Compound & System & Theory & Shortest bond length S-Zn [Å] & Longest bond length S-Zn [Å] & Bond length S-Mo (to the adsorbate) [Å] \\
\hline
bare zinc-blende ZnS(110) & surface S atom (bonded to 3 Zn, and to Mo of the adsorbate; 0.2 Å below the adsorbate-free surface's top heavy atom) beside intact adsorbed MoO2Cl2, coverage 0.82 per nm² & r²SCAN+rVV10 & 2.30 & 2.36 & 2.67 \\